r²SCAN gives VLiRb2O4 in Cmc2_1 an effective mass of holes in the a direction of 2.4 m0, a c-axis hole mass m_h,c of 8.7 m0 and a hole eff. mass (b direction) of 40 m0.

r²SCAN predicts that orthorhombic MnSb2S4 has a hole eff. mass (b direction) of 1.2 m0, a c-axis hole mass m_h,c of 1.8 m0 and an effective mass of holes in the a direction of 2.7 m0.

r²SCAN+rVV10 gives C6H8N2O4S in P2_1/m a hole eff. mass (b direction) of 4.0 m0 and a hole effective mass at 6 degrees from the crystallographic a direction of 37 m0.

r²SCAN predicts that NaTlS2 in R-3m has a m_h* (ab plane) of 1.2 m0 and a c-axis hole mass m_h,c of 4.6 m0.

r²SCAN+rVV10 gives GdO2H2I in P2_1/m a hole eff. mass (b direction) of 0.37 m0, a hole effective mass at 7 degrees from the crystallographic a direction of 1.6 m0 and a hole effective mass at 7° from the normal to the ab plane of 6.0 m0.

r²SCAN predicts that LiClO4 in Pnma has an effective mass of holes in the a direction of 2.0 m0, a c-axis hole mass m_h,c of 3.2 m0 and a hole eff. mass (b direction) of 19 m0.

r²SCAN+rVV10 gives GdNaTe2 in R-3m a m_h* (ab plane) of 0.48 m0 and a c-axis hole mass m_h,c of 2.2 m0.

r²SCAN gives ScSrBS4 in P2_1/m a hole eff. mass (b direction) of 0.32 m0, a hole effective mass at 10° from the normal to the ab plane of 1.9 m0 and a hole effective mass at 10 degrees from the crystallographic a direction of 4.1 m0.

r²SCAN+rVV10 predicts that C10H16N4O5 in C2/c has a hole eff. mass (b direction) of 2.3 m0 and an effective mass of holes in the a direction of 2.7 m0.

r²SCAN predicts that LaCsGe2O6 in C2/c has a hole effective mass at 19° from the normal to the ab plane of 2.9 m0, a hole effective mass at 19 degrees from the crystallographic a direction of 23 m0 and a hole eff. mass (b direction) of 24 m0.

r²SCAN+rVV10 gives ZrLi3Cl7 in Cm an effective mass of holes in the a direction of 1.7 m0 and a hole eff. mass (b direction) of 6.7 m0.

r²SCAN+rVV10 gives MgNdCsTe3 in Cmcm an effective mass of holes in the a direction of 0.24 m0, a hole eff. mass (b direction) of 2.2 m0 and a c-axis hole mass m_h,c of 3.2 m0.

r²SCAN+rVV10 gives C18H36Cl4N8O6Pt in P-1 a m_h* (3° from b*) of 5.9 m0 and a m*_h (3° off [101]) of 12 m0.

r²SCAN predicts that Na3YP2O8 in C2/m has a hole eff. mass (b direction) of 2.2 m0 and a c-axis hole mass m_h,c of 4.1 m0.

r²SCAN+rVV10 gives C16H16O4S in P-1 a hole effective mass at 6 degrees from the crystallographic a direction of 3.1 m0 and a m_h* (14° from b*) of 5.2 m0.

r²SCAN+rVV10 gives NbI2Br2 in Immm an effective mass of holes in the a direction of 3.5 m0, a c-axis hole mass m_h,c of 12 m0 and a hole eff. mass (b direction) of 29 m0.

r²SCAN gives ZnCePO in R-3m a m_h* (ab plane) of 20 m0.

r²SCAN gives KScGe2O6 in C2/c a hole eff. mass (b direction) of 4.1 m0, a hole effective mass at 7° from the normal to the ab plane of 4.5 m0 and a hole effective mass at 7 degrees from the crystallographic a direction of 9.1 m0.

r²SCAN predicts that Be3Rb4O5 in C2/c has a hole eff. mass (b direction) of 12 m0, a hole effective mass at 8° from the normal to the ab plane of 13 m0 and a hole effective mass at 8 degrees from the crystallographic a direction of 17 m0.

r²SCAN predicts that Nb2BaK2O7 in I4/mmm has a m_h* (ab plane) of 2.5 m0.

r²SCAN gives SnB2S4 in P2_1/c a hole effective mass at 11 degrees from the crystallographic a direction of 0.86 m0, a hole eff. mass (b direction) of 1.9 m0 and a hole effective mass at 11° from the normal to the ab plane of 2.5 m0.

r²SCAN+rVV10 gives C17H23Cl2N3O2Zn in P1 a hole effective mass at 4 degrees from the crystallographic a direction of 2.3 m0 and a hole effective mass m_h* at 16° from [010] of 13 m0.

r²SCAN gives La3BeSbS7 in P63 a m_h* (ab plane) of 4.4 m0 and a c-axis hole mass m_h,c of 0.80 m0.

r²SCAN+U predicts that VInBr2F in P4/mmm has a m_h* (ab plane) of 7.6 m0 and a c-axis hole mass m_h,c of 6.9 m0.

r²SCAN+rVV10 predicts that SnAg2TeSe2 in Cmc2_1 has a c-axis hole mass m_h,c of 0.55 m0, a hole eff. mass (b direction) of 0.66 m0 and an effective mass of holes in the a direction of 1.8 m0.

r²SCAN+rVV10 gives NbK2Cl6 in P4/mnc a m_h* (ab plane) of 3.6 m0 and a c-axis hole mass m_h,c of 1.9 m0.

r²SCAN+rVV10 predicts that C10H14Cu2N4O8 in P-1 has an effective hole mass m_h parallel to [011] of 5.8 m0.

r²SCAN+U+rVV10 gives Cr2RbCl6 in P-31m a m_h* (ab plane) of 19 m0 and a c-axis hole mass m_h,c of 20 m0.

r²SCAN predicts that HoB12H12 in C2/c has an effective mass of holes in the a direction of 1.9 m0 and a hole eff. mass (b direction) of 25 m0.

r²SCAN predicts that BiSrO3 in R3 has a m_h* (ab plane) of 11 m0 and a c-axis hole mass m_h,c of 32 m0.

r²SCAN+rVV10 gives wurtzite InSb in P6_3mc a m_h* (ab plane) of 0.43 m0 and a c-axis hole mass m_h,c of 0.65 m0. Experimentally, InSb (phase not stated) has a hole mass of 0.4 m_e (4 K). Experimentally, InSb (zincblende, F-43m) has a hole mass of 0.4 m_e (300 K).

r²SCAN+U predicts that AlNiMg14O16 in Pmmm has a c-axis hole mass m_h,c of 21 m0.